First-principles data

DFT (PBEsol) predicts that carbon on the boron site (4-fold site) in VB₃ (No. 12) (substituted fraction x = 1/18) has an electronic DOS in a window of about ±0.4 eV centered on the Fermi energy of 0.160 states/eV per atom.